First-principles data

Q: What does DFT (r2SCAN) give for AlMgNi$_2$ in Fm$\bar{3}$m?
A: The shortest Mg–Ni distance is 2.54 angstrom and the shortest Ni–Al distance is 2.54 angstrom.

Q: What does DFT (r2SCAN) give for CaMg$_2$O$_6$W in R3?
A: The ΔE$_{hull}$ is 83 meV/atom, the atomization energy per atom is 5.88 eV/atom, the ρ$_{calc}$ is 5.33 g/cm^3 and the formation energy with SOC is -2.826 eV/atom.

Task: estimate the DFT (r2SCAN) result for Al$_2$Ni$_3$ in P6$_3$/mmc.
Answer: average Bader volume of Ni 16.2 Å3 and average Bader volume of Al 7.1 Å3

Q: What does r2SCAN + SOC give for Ba$_2$CsF$_9$Zn$_2$ in R3m?
A: The spin splitting of the valence band is 0.00 meV and the conduction-band spin splitting Δ$_c$ is 0.00 meV.

Task: estimate the DFT (r2SCAN) result for Au$_8$BiSn$_2$ in C2/m.
Answer: free-carrier plasma energy without interband screening 5.14 eV, smallest principal Drude plasma energy ħω_p 4.44 eV, lowest plasmon energy 10.26 eV, −ε′/ε″ (633 nm) 1.0, opaque-surface solar absorptance α$_{sol}$ 26 % and luminous transmittance T$_{lum}$ for a 10 nm thin film 22 %

Q: What does DFT (r2SCAN) give for InS$_2$Sc in R$\bar{3}$m?
A: The C$_{11}$ is 100 GPa, the C$_{12}$ is 26.7 GPa, the C$_{13}$ is 28.7 GPa, the C$_{33}$ is 105 GPa, the C$_{44}$ is 23.4 GPa and the C$_{14}$ is 8.7 GPa.

Task: estimate the DFT (r2SCAN) result for IrNi$_2$ in I4/mmm.
Answer: λ at the reflectance dip 500 nm and reflectance at the dip minimum 65 %

Q: What does DFT (r2SCAN) give for GaIrMgRh in F$\bar{4}$3m?
A: The per-atom electron population of the occupied Ga(4p) states is 2.4 and the centroid of the occupied Ga 4p PDOS (E$_F$ = 0) is -3.84 eV.